Computed values

| Formula | Symmetry | Case | Theory | Remark | Surface energy [J/m²] |
|---|---|---|---|---|---|
| Co3NiCu2 | P-6m2 | (11-20) surface, 7.4 Å film | vdW-DF2 | doubtful: it includes the strain energy of another functional's geometry | 1.83 |
| intermetallic SrMgPd2Ga | No. 119 | (100) surface, 8.4 Å thick film | DFT (LDA) | doubtful: it includes the strain energy of another functional's geometry | 1.08 |